MnPt2 (I41/amd) by r2SCAN meta-GGA -> average Bader volume of Mn 10.1 Å³, average Bader volume of Pt 17.4 Å³
Rb<sub>2</sub>PuF<sub>7</sub> (C2/c, no. 15) by r2SCAN+U -> average Bader volume of Rb 25.0 Å³, average Bader volume of Pu 13.1 Å³, average Bader volume of F 14.1 Å³
C<sub>20</sub>H<sub>10</sub>N<sub>4</sub>O<sub>4</sub> (Cmce, no. 64) by r2SCAN+rVV10 -> average Bader volume of C 9.4 Å³, average Bader volume of H 6.1 Å³, average Bader volume of O 16.8 Å³, average Bader volume of N 13.7 Å³
ScIrB4 (Pbam) by r2SCAN meta-GGA -> average Bader volume of Sc 9.5 Å³, average Bader volume of Ir 15.8 Å³, average Bader volume of B 8.0 Å³
Sr2AlGe (Amm2) by r2SCAN meta-GGA -> average Bader volume of Sr 22.8 Å³, average Bader volume of Al 33.8 Å³, average Bader volume of Ge 44.3 Å³
Sr2RhPtN (P4/mmm) by r2SCAN meta-GGA -> average Bader volume of Sr 17.9 Å³, average Bader volume of Rh 23.2 Å³, average Bader volume of Pt 34.9 Å³, average Bader volume of N 12.6 Å³
Sc<sub>4</sub>Ru<sub>7</sub>As<sub>6</sub> (Im-3m, no. 229) by r2SCAN meta-GGA -> average Bader volume of Sc 10.2 Å³, average Bader volume of Ru 16.9 Å³, average Bader volume of As 17.8 Å³
V<sub>16</sub>SiC<sub>4</sub> (C2/m, no. 12) by r2SCAN meta-GGA -> average Bader volume of V 11.3 Å³, average Bader volume of Si 16.6 Å³, average Bader volume of C 10.8 Å³
K<sub>4</sub>TlNp<sub>3</sub>Se<sub>8</sub> (R-3m, no. 166) by r2SCAN+rVV10 -> average Bader volume of K 21.7 Å³, average Bader volume of Tl 26.4 Å³, average Bader volume of Np 21.9 Å³, average Bader volume of Se 38.0 Å³
Zr2ON2 (I4/mmm) by r2SCAN meta-GGA -> average Bader volume of Zr 12.3 Å³, average Bader volume of O 23.4 Å³, average Bader volume of N 18.8 Å³
CaMg<sub>2</sub>Sn<sub>2</sub> (I4/mmm, no. 139) by r2SCAN meta-GGA -> average Bader volume of Ca 17.3 Å³, average Bader volume of Mg 7.9 Å³, average Bader volume of Sn 50.8 Å³
Ta<sub>6</sub>VW<sub>5</sub> (Immm, no. 71) by r2SCAN meta-GGA -> average Bader volume of Ta 15.3 Å³, average Bader volume of V 12.0 Å³, average Bader volume of W 19.4 Å³
Lu<sub>5</sub>Re<sub>2</sub>O<sub>12</sub> (C2/m, no. 12) by r2SCAN meta-GGA -> average Bader volume of Lu 11.9 Å³, average Bader volume of Re 10.1 Å³, average Bader volume of O 13.1 Å³
AcAs<sub>2</sub>O<sub>6</sub>Cl (C2/c, no. 15) by r2SCAN meta-GGA -> average Bader volume of Ac 23.4 Å³, average Bader volume of As 8.2 Å³, average Bader volume of O 19.1 Å³, average Bader volume of Cl 30.5 Å³
SrLa<sub>4</sub>Pt<sub>4</sub> (I4/m, no. 87) by r2SCAN meta-GGA -> average Bader volume of Sr 25.0 Å³, average Bader volume of La 26.0 Å³, average Bader volume of Pt 37.0 Å³
Cu<sub>3</sub>Zn<sub>3</sub>Te<sub>2</sub>O<sub>12</sub> (I2<sub>1</sub>3, no. 199) by r2SCAN+U -> average Bader volume of Cu 9.8 Å³, average Bader volume of Zn 9.7 Å³, average Bader volume of Te 8.7 Å³, average Bader volume of O 12.1 Å³
Ba2InNpS6 (P21/c) by r2SCAN+rVV10 -> average Bader volume of Ba 26.7 Å³, average Bader volume of In 14.8 Å³, average Bader volume of Np 17.7 Å³, average Bader volume of S 29.0 Å³
Gd4Zr3O12 (P-1) by r2SCAN meta-GGA -> average Bader volume of Gd 14.3 Å³, average Bader volume of Zr 10.5 Å³, average Bader volume of O 14.1 Å³
CaCu<sub>3</sub>Al<sub>2</sub> (P6/mmm, no. 191) by r2SCAN meta-GGA -> average Bader volume of Ca 13.6 Å³, average Bader volume of Cu 20.4 Å³, average Bader volume of Al 10.8 Å³
NiCr<sub>2</sub>Te<sub>4</sub> (Fd-3m, no. 227) by r2SCAN meta-GGA -> average Bader volume of Ni 16.1 Å³, average Bader volume of Cr 12.2 Å³, average Bader volume of Te 32.5 Å³
Na2ZnP2O7 (P42/mnm) by r2SCAN meta-GGA -> average Bader volume of Na 9.2 Å³, average Bader volume of Zn 10.2 Å³, average Bader volume of P 2.9 Å³, average Bader volume of O 16.7 Å³
Ni<sub>8</sub>RhPt<sub>2</sub> (C2/m, no. 12) by r2SCAN meta-GGA -> average Bader volume of Ni 10.4 Å³, average Bader volume of Rh 14.6 Å³, average Bader volume of Pt 16.3 Å³
Tl<sub>2</sub>FeCl<sub>4</sub> (P2<sub>1</sub>, no. 4) by r2SCAN+U+rVV10 -> average Bader volume of Tl 30.8 Å³, average Bader volume of Fe 12.8 Å³, average Bader volume of Cl 30.9 Å³
La<sub>12</sub>Cu<sub>5</sub>Ga (Immm, no. 71) by r2SCAN meta-GGA -> average Bader volume of La 30.1 Å³, average Bader volume of Cu 25.7 Å³, average Bader volume of Ga 37.9 Å³